DFT-r2SCAN run on orthorhombic FeRuPd2Ni4B4 (Amm2) finished: average distance from Ru to its 15 nearest neighbors = 2.567 Å